Simulation summary

[r²SCAN] Li5CuTl2Pb [P3m1], without spin polarization: heat of formation = -0.25 eV per atom
[r²SCAN] La4Pt3Ge4 [C2/m]: heat of formation = -1.08 eV per atom
[HSEsol] NaGaTeSe [I2_12_12_1]: heat of formation = -0.82 eV per atom
[r2SCAN+U] bismuth cobaltate (BiCoO3) [Cc]: heat of formation = -1.22 eV per atom